CH3NCH on the (110) surface of molybdenum | rev-vdW-DF2 | d(C_ads–Mo_surf), shortest 2.15 Å | d(N_ads–Mo_surf), shortest 2.17 Å | C–H bond distance in the adsorbate 1.10 Å | longest C-N bond length in the adsorbate 1.48 Å